Simulation summary

Calculations on CrB-type VB in Cmcm with mBEEF yield a DOS near E_F (about ±0.2 eV) of 0.282 states/eV per atom and a mean Fermi velocity ⟨v_F⟩ of 4.099 10⁵ m/s.
Calculations on Ti₆CSb in #148 with r²SCAN yield a DOS near E_F (about ±0.2 eV) of 0.579 states/eV per atom.
Calculations on CoNiAg in #156 (constrained to the CoNiCu lattice) with r²SCAN yield a DOS near E_F (about ±0.2 eV) of 0.922 states/eV per atom, a mean Fermi velocity ⟨v_F⟩ of 3.531 10⁵ m/s, a spin polarisation near the Fermi level of -73.06 % and a highest spin moment of any atom of 1.812 μ_B.
With HSE06, we obtain for La₅Ag₄Cd in #123 (+2% (001) biaxial strain) a DOS near E_F (about ±0.2 eV) of 0.650 states/eV per atom.